Calculated properties

According to PBEsol, NaInSnTe4 (space group No. 82) has a magnetic moment of 0.00 μB/atom.
According to r2SCAN, CoGa3 (space group No. 136) has a magnetic moment of 0.00 μB/atom.
At the r2SCAN level, MgCN2 (space group No. 160) shows a magnetic moment of 0.00 μB/atom.
According to r2SCAN+rVV10, MoReTe2 (space group No. 6) has a magnetic moment of 0.00 μB/atom.
According to HSE06, LiLa2TaO6 (space group No. 148) has a magnetic moment of 0.00 μB/atom.
At the r2SCAN+rVV10 level, NaSbS2 (space group Cc) shows a magnetic moment of 0.00 μB/atom.
According to r2SCAN+rVV10, BaPdBi2 (space group No. 63) has a magnetic moment of 0.00 μB/atom.
At the r2SCAN level, CaPtAl (space group No. 63) shows a magnetic moment of 0.00 μB/atom.
According to r2SCAN, ScCuAsI (space group No. 164) has a magnetic moment of 0.00 μB/atom.
According to r2SCAN+rVV10, GaAlF4 (space group C2/c) has a magnetic moment of 0.00 μB/atom.
At the r2SCAN level, Rb2W4O13 (space group No. 57) shows a magnetic moment of 0.00 μB/atom.
At the BEEF-vdW level, TiRe2Si (space group No. 225) shows a magnetic moment of 0.00 μB/atom.